Simulation summary

amorphous oxide with a metal composition of In:Ga:Zn = 10:1:1, O atom (bonded to 4 In; 2.95 Å from the defect) at an O vacancy with one H 2.5 Å away (charge -1; as H on metal; the missing O was bonded to 2 In and 1 Ga; the metals nearest to the vacant site are In at 1.4 Å, Ga at 1.6 Å, In at 2.2 Å, In at 3.2 Å and In at 3.5 Å)
functional: LAK on r2SCAN geometries
remark: such values missed their lab check; a learned potential made the glass; metals trap two of the electrons, and in HSE06 such forms are almost never as stable as charge +1
¹⁷O quadrupolar coupling constant C_Q: -1.95 MHz

amorphous Ga2O3, O atom (bonded to 3 Ga at 1.79 to 2.19 Å), defect-free, quenched sample 7
functional: r2SCAN with semicore states
remark: such values missed their lab check; a learned potential made the glass; the sign means little, as η is near 1
¹⁷O quadrupolar coupling constant C_Q: 4.31 MHz